First-principles data

[DFT (PBE)] gallium antimonide (GaSb), (110) surface plane, 8.6 Å slab: VBM depth below vacuum = 4.43 eV [experiment: ionisation energy 4.79 eV (single crystal, (110) face, 1x1 surface)]
[DFT-LDA] NbSiC2 in P63mc, (10-10) surface plane, 5.5 Å slab (remark: doubtful: the gap is so narrow that the bands may be crossed or inverted): calculated smallest direct gap = 0.391 eV